crystal, system, method, remark, stable charge across the gap of orthorhombic Hf0.5Zr0.5O2 [e]
V_O + F near the interface of o-Hf0.5Zr0.5O2(100) on amorphous SiO2, "1.8 Å deep in the o-phase Hf0.5Zr0.5O2, relative to interface 2", HSE06 hybrid DFT, one site in one model; shallow levels aren't counted, 1